Simulation summary

| Formula | System | Method | Remark | Electron-impact ionisation rate coefficient for Maxwellian electrons at kT = 2 eV [m³/s] | Electron-impact ionisation rate coefficient for Maxwellian electrons at kT = 3 eV [m³/s] | Electron-impact ionisation rate coefficient for Maxwellian electrons at kT = 5 eV [m³/s] | Electron-impact ionisation rate coefficient for Maxwellian electrons at kT = 10 eV [m³/s] |
|---|---|---|---|---|---|---|---|
| gaseous TiCl2Br | name: bromodichlorotitanium | binary-encounter-Bethe (BEB) theory on Hartree-Fock orbitals with an ωB97M-V threshold | not checked against measurements; its ionization threshold is unsure; Hartree-Fock's electronic state may differ from DFT's | 3.7e-16 | 3e-15 | 1.9e-14 | 9.8e-14 |
| gaseous Si2H6 | name: disilane | binary-encounter-Bethe (BEB) theory on Hartree-Fock orbitals with an ωB97M-V threshold | not checked against measurements | 1.9e-16 | 1.8e-15 | 1.3e-14 | 6.8e-14 |